Computed values

* low-density amorphous InGaZnO4 (4.75 g/cm³), O atom (bonded to 2 In and 1 Ga at 1.87 to 2.12 Å), non-defective cell, melt-quench realization 5: r²SCAN (remark: such values missed their lab check; a learned potential made the glass) quadrupole coupling C_Q of ¹⁷O 5.18 MHz, field-gradient asymmetry η 0.27
* amorphous TiO2 with 4.1 OH/nm², reaction O-H* + MoCl5 → O-MoCl4* + HCl at a full inhibitor layer of ethanol (bound by EtOH + OH* → C2H5O* + H2O; 4.1 per nm²), less one molecule per cell,, 1.46 nm² supercell, gas pressure 10 Pa: transition-state theory on r2SCAN+rVV10 (remark: not checked against measurements; from a constrained structure, not a true saddle; one patch of a glass that a learned potential made; other bonds change too; the products lie above the transition state; with estimated vibrations) log10 of the net rate per site in s⁻¹, ignoring competing reactions (250 °C) 1.7, log10 of the net rate per site in s⁻¹, ignoring competing reactions (400 °C) 1.1, log10 of the net rate per site in s⁻¹, ignoring competing reactions (550 °C) 0.6
* gas-phase dissociation TeMe(SMe)⁻ → TeMe⁻ + SMe: ωB97M-V//ωB97X-D3(BJ) (remark: not checked against measurements) dissociation energy at 0 K 1.06 eV
* RuSc3C4 in Immm, no. 71, r2SCAN-relaxed structure, a < b < c: r²SCAN (remark: the lattice has imaginary phonons at 295 K in one or more functionals) ballistic conductance per area (across the (111) plane) 0.368 ×10¹⁵ S/m²
* amorphous indium gallium oxide with an atomic In:Ga ratio of 1:5, O atom (neighbours Ga at 1.83 Å (which has 4 O), Ga at 1.90 Å (4 O), Ga at 2.01 Å (4 O); 2.27 Å from the defect) at an O vacancy holding one H (charge +1; as H on metal; the missing O was bonded to 3 Ga; nearest metals Ga at 1.8 Å, Ga at 1.8 Å, Ga at 2.2 Å, Ga at 3.5 Å and Ga at 3.9 Å): LAK ΔSCF on r2SCAN geometries (remark: not checked against measurements; a learned potential made the glass; without the cell's charged background, about 0.2 eV higher per unit of positive charge) core-level O 1s binding-energy shift (relative to its element's mean in the defect-free film) 0.43 eV
* second intermediate in the aqueous cleavage of the Si-O bond of Si(OSiH3)(OH)2-OSiH3 (a cluster model of SiO2) by H2O2 (keeping its O-O bond), 3 further explicit waters, etchant at 1 mol/L, associative path; at this point: adduct: B3LYP-D4/C-PCM Si-O distance (bond to the leaving group) 1.910 Å
* Si3N4/Si(001), Si atom (bonded to 1 H at 1.49 Å and 3 Si at 2.32 to 2.33 Å; bonded to the added H; 5.4 Å into the Si from the interface) at a Si vacancy with added 2 H (charge +1; spin moment 1 μB; 3.8 Å into the Si from the interface) in a stack: PBEsol ΔSCF on HSE06 geometries (remark: atoms' shifts narrowly missed their lab check; one small model of the interface; the mean of any spin-split line; the frozen core made Si's shifts 12% too large in test molecules) core-level Si 2p binding-energy shift (relative to the same atom without the defect) 0.02 eV
* hydroxylated wz-ZnO(0001) (5.6 μ-OH nm⁻²), C atom (in C2H6Al; bonded to 3 H and Al; C-Al 2.00 Å) of reacted AlMe2Cl (split into C2H6Al (on O) and Cl (on Zn)), surface coverage 0.92 nm⁻²: r2SCAN+rVV10 (remark: the slab has an unscreened polarization field; other products may be lower) shortest bond length C-H 1.09 Å, longest bond length C-H 1.10 Å, height above the adsorbate-free surface's top heavy atom 1.1 Å
* Si2CN4 in Aea2, no. 41, In_Si center: r2SCAN with HSE06 band edges (remark: an unsure finite-size correction; the carriers may be the host's own; a charge may not be stable; the host's gap may be too narrow; this method missed its lab check) transition level above valence band (-1/-3) 5.20 eV, transition level below conduction band (-1/-3) 0.58 eV
* WO2Cl2 + CH3OH → WO2(CH3O)Cl + HCl (gas-phase protonolysis): CCSD(T)//ωB97X-D3(BJ) (remark: the same calculation in ωB97M-V missed its lab check on transition metals' reaction enthalpies) reaction enthalpy at 298 K -2.8 kJ/mol
* Si, Hf_Si center, charge 0, atom: Si with 3 Si at 2.34 Å and 1 Hf at 2.59 Å, 2.6 Å from the defect: r2SCAN ΔSCF (remark: such values missed their lab check; one k-point can split like atoms by about 0.3 eV; the frozen core may make Si's shifts 10 to 20% too large) core-level Si 2p binding-energy shift (relative to the perfect crystal) -0.68 eV, initial-state part of the Si 2p shift (relative to the perfect crystal) -0.70 eV, final-state (screening) part of the Si 2p shift (relative to the perfect crystal) 0.02 eV
* Ru(C2H5)Cl(CO)3(ads) → RuCl(CO)3(ads) + C2H5(ads) on RuAl(100) with Al termination: harmonic transition-state theory on rev-vdW-DF2 (remark: this method missed its lab check on barriers) log10 of the forward rate constant in s⁻¹ (200 °C) 7.4, log10 of the forward rate constant in s⁻¹ (300 °C) 8.6, log10 of the forward rate constant in s⁻¹ (400 °C) 9.4, log10 of the backward rate constant in s⁻¹ (300 °C, per site at unit coverages) 0.9
* F_i in a-In-Zn-O (In:Zn = 5:1), site of a twofold-coordinated fluoride anion at charge -1, F–Zn and F–In distances of 1.94 and 2.15 Å respectively, Fermi energy at the conduction band edge, with respect to ½F2: r²SCAN (remark: a learned potential made the glass; not checked against measurements; one site in one model) formation energy (charge -1) -2.84 eV
* Cl-covered Si(001)-2×1, reaction SiH4(g) + Cl* → H* + SiH3Cl(g) (exchange with a surface group; the two bonds swap partners) at a surface Ge atom next to Si, 2.36 nm² cell: RPBE//r2SCAN+rVV10 (remark: not checked against measurements) adsorption energy before reaction (negative if bound) 0.08 eV
* the reaction CH2CHC* → CHCHC* + H* on Ru(10-15): harmonic transition-state theory on rev-vdW-DF2 (remark: this method missed its lab check on barriers) log10 of the forward rate constant in s⁻¹ (200 °C) 10.5, log10 of the forward rate constant in s⁻¹ (300 °C) 11.0, log10 of the forward rate constant in s⁻¹ (400 °C) 11.3, log10 of the backward rate constant in s⁻¹ (300 °C, per site at unit coverages) 7.6
* bixbyite In2O3 in Ia-3, interstitial N, charge +3, C2 symmetry, local vibrational mode: the 2nd highest of 3, an asymmetric O-N-O stretch: HSE06 at r2SCAN's lattice (remark: its lab check passed, but had no case like this) harmonic wavenumber 1367 cm-1
* gas-phase dissociative ionization e⁻ + Si(NEt2)(OMe)3 → Si(NEt2)(OMe)2 + OCH3⁺ (rearranged) + 2 e⁻: ωB97M-V//ωB97X-D3(BJ) (remark: not checked against measurements) thermochemical threshold energy at 0 K 12.47 eV
* Cu native-oxide surrogate, Cu2O(100) with 5.6 bridging OH per square nanometer, reaction OH* + BuSH → SBu* + H2O (BuSH = butanethiol), 1.43 nm² periodic slab model: r2SCAN+rVV10 (remark: not checked against measurements) reaction energy (from the separated reactants to the separated products) -1.26 eV
* NiAl(110) (clean surface), surface Al atom (bonded to 6 Ni and 3 Al, and to O of the adsorbate; 0.1 Å above the adsorbate-free surface's top heavy atom) beside intact adsorbed COS, surface coverage 1.08 nm⁻²: PBEsol ΔSCF on r2SCAN+rVV10 geometries (remark: its lab check passed, but had no case like this; its calibration, in a metal, may not carry over; at best metastable, as a reacted form is lower) core-level Al 2p3/2 binding energy (from the Fermi level, calibrated to one measured line) 72.98 eV
* monoclinic HfO2 in P21/c, H on O's site, on the 4e site with 3 Hf + 1 O neighbours at a mean 2.19 Å: HSE06 (remark: a charge may not be stable; the host's gap may be too narrow; this method missed its lab check) transition level above valence band (+1/0) 5.26 eV, transition level below conduction band (+1/0) 0.42 eV, transition level above valence band (0/-1) 5.41 eV, transition level below conduction band (0/-1) 0.27 eV
* amorphous Ga2O3, Ga atom (bonded to 4 O; 3.47 Å from the defect) at interstitial H (charge +1; as a hydroxyl; nearest metals Ga at 2.3 Å, Ga at 2.6 Å, Ga at 2.7 Å, Ga at 2.8 Å and Ga at 2.9 Å): r²SCAN (remark: not checked against measurements; a learned potential made the glass; includes a lasting rearrangement of the glass; without the cell's charged background, about 0.2 eV higher per unit of positive charge; with the core hole its sign may differ) initial-state Ga 1s binding-energy shift (relative to its element's mean in the defect-free film) 0.22 eV, initial-state Ga 1s binding-energy shift (relative to the same atom without the defect) -0.04 eV
* Zr-alloyed anatase TiO2 with 4 Zr on the Ti sublattice per 8 formula units, SQS, no configurational averaging, zero stress, space group: P21: r2SCAN+rVV10 (remark: not checked against measurements) shortest lattice constant 3.890 Å, middle lattice constant 3.890 Å, longest lattice constant 10.142 Å, volume per formula unit 38.36 Å³, largest displacement from an ideal site 0.22 Å
* aqueous cleavage of the Ge-O bond of GeH2(GeH3)-OH (a cluster model of germanium) by HF2⁻, associative pathway, 3 additional explicit waters, etchant concentration 1 mol/L: ωB97M-V/SMD//B3LYP-D4 (remark: this method missed its lab check) Gibbs energy of the reactant complex relative to the separated reactants (25 °C) 18.8 kJ/mol, Gibbs energy of the intermediate relative to the separated reactants (adduct, 25 °C) 25.1 kJ/mol, Gibbs energy of the product complex relative to the separated reactants (25 °C) 4.6 kJ/mol
* uncovered MgO (100) crystal face, etch step SF4(g) → F (on 1 Mg) + SF3 (on 2 Mg and 1 O) (SF4 breaking its S-F bond), lateral cell size: 1.41 nm²: r2SCAN+rVV10 (remark: the saddle covers only a later part of the step; charges from the smooth valence density) Bader charge of the reacting Mg atom at the transition state 1.68 e, Bader charge of the reacting O atom at the transition state -1.37 e, Bader charge of the reacting S atom at the transition state 2.33 e, Bader charge of the reacting F atom at the transition state -0.83 e